Within r2SCAN+rVV10, the reaction Hf* + 2 BCl3(g) → [2 B in Hf's place, with 2 Cl adsorbed]* + HfCl4(g) at a top Hf atom (originally bonded to 5 O) on bare amorphous HfO2 surface (1.19 nm² slab cell) (remark: not checked against measurements; one patch of a glass that a learned potential made) is found to have an energy of reaction for the conversion of -4.41 eV.